Computed values

1. trigonal Cd2Hg3ZnSe6 in P3m1, neutral Li_{i} defect, 36-atom cell, μi = μi(pure element): AM05 (remark: doubtful: it includes the strain energy of another functional's geometry) formation energy -0.60 eV